DFT results

hexagonal LaZnSi (P6_3/mmc, no. 194), neutral La monovacancy, 24-atom cell, from the pure elements
functional: PET-MAD-S 1.6 (machine-learned potential)
E_form: 3.34 eV

Pb3SSeTe (P3m1), neutral Te vacancy (site 1 of 2), 36-atom cell, from the pure elements
functional: DFT (PBEsol)
E_form: 1.93 eV

orthorhombic La2Pt4CuSi3 (C222, no. 21), neutral La monovacancy, 40-atom cell, from the pure elements
functional: vdW-DF3-opt1
remark: doubtful: it includes the strain energy of another functional's geometry
E_form: 4.77 eV

orthorhombic In4ClI3 (Cmmm, no. 65), neutral In monovacancy (next to 2 Cl and 4 I), 32-atom cell, from the pure elements
functional: hybrid DFT (HSE06)
remark: doubtful: it includes the strain energy of another functional's geometry
E_form: 0.82 eV